La2Ag2Al3 (C2/m, monoclinic), Ni-on-Al substitution (5-fold site), 1 out of 12 by SG4 → density of states N(E) averaged over approximately EF ± 0.4 eV 0.653 states/eV per atom
Ag3Cu (P4/nmm, tetragonal) by r²SCAN → density of states N(E) averaged over approximately EF ± 0.4 eV 0.281 states/eV per atom